r²SCAN predicts that Ca2B8O15 (P-1, triclinic) has an other spins edge below the valence band top of 0.11 eV and an other spins edge above the conduction band bottom of 3.16 eV.
r2SCAN+U predicts that K2HgUI6 (R3, rhombohedral) has an other spins edge below the valence band top of 0.21 eV and an other spins edge above the conduction band bottom of 1.13 eV.
r2SCAN+U predicts that Tl2GaPuBr6 (P2_1/c, monoclinic) has an other spins edge below the valence band top of 0.36 eV and an other spins edge above the conduction band bottom of 1.51 eV.
r2SCAN+rVV10 gives C20H12CuN2O4 (C2/c, monoclinic) an other spins edge below the valence band top of 0.55 eV and an other spins edge above the conduction band bottom of 0.28 eV.
r2SCAN+U gives RbLiUCl5 (C2/c, monoclinic) an other spins edge below the valence band top of 3.21 eV and an other spins edge above the conduction band bottom of 0.48 eV.
r2SCAN+U+rVV10 predicts that CsCaTiBr6 (C2, monoclinic) has an other spins edge below the valence band top of 1.18 eV and an other spins edge above the conduction band bottom of 0.68 eV.
r2SCAN+U predicts that NiCoFeO4 (Imma, orthorhombic) has an other spins edge below the valence band top of 0.66 eV and an other spins edge above the conduction band bottom of 0.08 eV.
r²SCAN gives LaZr9O20 (P1, triclinic) an other spins edge below the valence band top of 0.02 eV and an other spins edge above the conduction band bottom of 3.11 eV.